Calculated properties

Compound; Symmetry; System; Functional; Substitutional energy [eV]
ZrVCu₂Ge₄ (zirconium vanadium copper germanide); P4mm, #99; In at the Ge position (next to 4 Cu and 4 V), 1/16 substitution; DFT-r2SCAN; 0.52